Simulation summary

Calculations on 1T-vanadium(IV) selenide (P-3m1, trigonal) with DFT (LDA) yield a total magnetic moment per atom of 0.19 μ_B/atom.

Calculations on Sn6Au2Mn (Immm, orthorhombic) with optB86b-vdW yield a total magnetic moment per atom of 0.29 μ_B/atom.

With DFT-PBEsol, we obtain for a neutral missing arsenic atom (V_As) in Al3GaN3As (P3m1, trigonal) (32-atom supercell, elemental reference states) a formation enthalpy of -0.93 eV.

Calculations on copper-site germanium (Ge_Cu) in 3R-CuLaO2 (1-in-8 replacement) with PBEsol+U yield a total spin magnetic moment of the cell of 1 Bohr magnetons and a max. atomic spin moment ms of 0.281 Bohr magnetons.